EAM (force field) gives Ti2Ni5Pd (I4/mmm) a Hill shear modulus of 42.03 GPa, an E_VRH of 113.4 GPa, a highest phonon frequency at q = 0 for the cell used in the calculation of 327.5 cm⁻¹, a mixing energy relative to TiPd3 and TiNi3 in the Pm-3m structure of 33.19 meV/atom, a polycrystalline Poisson's ratio ν (Hill average) of 0.349 and a longitudinal sound speed in the polycrystalline material of 4.797 km s⁻¹. r2SCAN+SOC gives the Ti2Ga3 (100) surface (P4/m) (thickness t = 21.7 Å) (remark: doubtful: it includes the strain energy of another functional's geometry) a surface energy per unit area of 1.66 J/m^2.